According to r2SCAN, Zr at the Σ5 (001) twist grain boundary in fcc Cu (substituting on the most open Cu site, one solute atom per 0.64 nm²) (remark: this method missed its lab check) has a segregation energy from a substitutional site in bulk Cu (negative if bound) of -0.85 eV.